Computed values

With r²SCAN+rVV10, we obtain for a Cl atom (bonded to 3 Ru of the surface; one of 3 alike) of reacted Si2Cl6 (split into ClSi (on Ru), 3 × Cl (on Ru) and Cl2Si (on Ru)) on clean Ru(0001) (adsorbed at an areal density of 0.99/nm²) (remark: other products may be lower) a shortest Cl–Ru bond length to the surface of 2.40 Å, a d_max(Cl–Ru) to the surface of 2.56 Å and a perpendicular height above the outermost heavy atom of the adsorbate-free substrate of 2.0 Å.